First-principles data

| Formula | Symmetry | Case | Functional | net spin moment [Bohr magnetons per atom] |
|---|---|---|---|---|
| orthorhombic TiVO4 | Pnc2 | - | LDA+U | 0.17 |
| Fe4Co3Ni | P4/mmm | +1.5% uniaxial strain along [110] | SCAN | 2.30 |